Computed values

Fe₄CoAl₂(0001) slab (R-3m), 5.8 Å thick film / HISS / electronic density of states near the Fermi level (within about 0.2 eV): 0.239 states/eV per atom / spin polarization near E_F: 67.09 % / maximum spin magnetic moment on a single atom: 3.290 Bohr magnetons
ThCr2Si2-type SrRh₂As₂(100) slab, 8.1 Å thick film / r2SCAN / electronic density of states near the Fermi level (within about 0.2 eV): 0.333 states/eV per atom
Ta₂Mo(100) slab (C2/m), 8.0 Å thick film / HSEsol / electronic density of states near the Fermi level (within about 0.2 eV): 0.817 states/eV per atom
SrIrGe₃(100) slab (I4mm), 13.3 Å thick film / PBEsol / electronic density of states near the Fermi level (within about 0.2 eV): 0.438 states/eV per atom
RhPtCu₄(110) slab (P4/mmm), 7.7 Å thick film / TM / electronic density of states near the Fermi level (within about 0.2 eV): 0.942 states/eV per atom
Au₂SnBi(100) slab (Pmmn), 8.8 Å thick film / r2SCAN+SOC (remark: doubtful) / electronic density of states near the Fermi level (within about 0.2 eV): 0.473 states/eV per atom
Sc2NS (P63/mmc), (11-20) surface, 5.0 Å film / HSE06 / electronic density of states near the Fermi level (within about 0.2 eV): 0.514 states/eV per atom
Np₂Rh₂In(100) slab (P4/mbm), 3.7 Å thick film / HSE06 / electronic density of states near the Fermi level (within about 0.2 eV): 0.469 states/eV per atom / spin polarization near E_F: -4.87 % / maximum spin magnetic moment on a single atom: 3.617 Bohr magnetons
HfTe₂ (hafnium ditelluride) (R-3m) / r2SCAN+D3(BJ) / electronic density of states near the Fermi level (within about 0.2 eV): 0.168 states/eV per atom / mean carrier speed at the Fermi energy: 4.038 10⁵ m/s
Ni₄Au₂Sn₇(001) slab (C2/m), 8.2 Å thick film / PBEsol / electronic density of states near the Fermi level (within about 0.2 eV): 0.633 states/eV per atom
HfTi₂N(100) slab (Cmmm), 11.4 Å thick film / WC / electronic density of states near the Fermi level (within about 0.2 eV): 0.777 states/eV per atom
Ca₃Pt₄Si₂(010) slab (C2/m), 4.2 Å thick film / r2SCAN / electronic density of states near the Fermi level (within about 0.2 eV): 0.433 states/eV per atom
LaPtPdAl2 (P4/nmm), (100) surface, 8.7 Å film / PBEsol / electronic density of states near the Fermi level (within about 0.2 eV): 0.738 states/eV per atom
Zr₃GaN (Cmcm) / PBEsol / electronic density of states near the Fermi level (within about 0.2 eV): 0.611 states/eV per atom / VRH shear modulus G: 92.77 GPa / Hill Young's modulus E_H: 231.4 GPa / Poisson's ratio ν_H in the Hill approximation: 0.247 / longitudinal sound velocity v_l (polycrystalline): 6.240 km s⁻¹ / transverse elastic wave velocity in the polycrystal: 3.615 km s⁻¹
Pd6InBi2, (10-10) film, about 13 Å thick (on the ordered crystal's own axes), with Ag for the outermost Pd / r2SCAN / electronic density of states near the Fermi level (within about 0.2 eV): 0.437 states/eV per atom
Pd₂Ge₃(001) slab (Pnma), 9.5 Å thick film / r2SCAN / electronic density of states near the Fermi level (within about 0.2 eV): 0.303 states/eV per atom
MgScCu₂(10-10) slab (P6₃/mmc), 11.4 Å thick film / MS-B86bl / electronic density of states near the Fermi level (within about 0.2 eV): 0.701 states/eV per atom
Zr₄GaPN₂ (P-6m2) / PBEsol / electronic density of states near the Fermi level (within about 0.2 eV): 0.291 states/eV per atom / VRH shear modulus G: 106.5 GPa / Hill Young's modulus E_H: 264.2 GPa / elastic constant C11: 290.5 GPa / elastic constant C12: 101.7 GPa / elastic constant C13: 112.3 GPa
PdAl, (110) film, around 10 Å in thickness / BLYP / electronic density of states near the Fermi level (within about 0.2 eV): 0.423 states/eV per atom
MoAs₂ (molybdenum diarsenide) (C2/m), (110) surface, 12.1 Å thick film / WC / electronic density of states near the Fermi level (within about 0.2 eV): 0.591 states/eV per atom
MgTi₂Mo (P4/mmm) / WC / electronic density of states near the Fermi level (within about 0.2 eV): 1.071 states/eV per atom / mean carrier speed at the Fermi energy: 2.554 10⁵ m/s
Ti₄Ir₃, (10-10) film, ≈13 Å thick, Ti → Zr substitution at the outermost Ti sites / HISS / electronic density of states near the Fermi level (within about 0.2 eV): 0.421 states/eV per atom
YAuIn (P-62m) / r2SCAN (remark: doubtful) / electronic density of states near the Fermi level (within about 0.2 eV): 0.333 states/eV per atom
LaIr₂GeP (P4/nmm) / MS0 / electronic density of states near the Fermi level (within about 0.2 eV): 0.451 states/eV per atom